We ran r2SCAN+D3(BJ) on the (001) surface of MoAl2 (space group Cmcm) (7.3 Å film) and found that its density of states within about 0.2 eV of the Fermi energy is 0.694 states/eV per atom.